Computed values

| crystal | symmetry | case | functional | remark | shortest Zn-Te bond (at the Te core) [Å] | longest Zn-Te bond (at the Te core) [Å] | Te-Te bond length (at the Te core) [Å] |
|---|---|---|---|---|---|---|---|
| cubic zinc telluride | F$\bar{4}$3m, #216 | negative Frank partial dislocation, Burgers vector 1/3⟨111⟩, line along ⟨110⟩, fault plane (111), lowest core structure found, dipole array with cores 20 Å apart | r2SCAN | not checked against measurements | 2.54 | 2.81 | 2.85 |